First-principles data

CeLaRb2Se4 [P2/m, #10] was studied in r²SCAN+rVV10, where its effective mass of electrons along the crystallographic b axis equals 11 m_0 and its effective mass of electrons at an angle of 2° to the crystallographic a axis equals 20 m_0.

Within r²SCAN, SnZnKCs [P2_1/m, #11] is found to have an effective mass of electrons along the crystallographic b axis of 0.55 m_0, an electron effective mass along a of 0.86 m_0 and a conduction-band effective mass normal to the (001) plane of 6.5 m_0.

WO2F [C2/c, #15] was studied in r²SCAN+U, where its effective electron mass in the c direction equals 0.32 m_0 and its effective mass of electrons along the crystallographic b axis equals 0.32 m_0.

Within r²SCAN+rVV10, Sm2LaTl3S6 [C2/m, #12] is found to have an electron effective mass along a of 0.76 m_0, an effective mass of electrons along the crystallographic b axis of 0.88 m_0 and a conduction-band effective mass normal to the (001) plane of 4.5 m_0.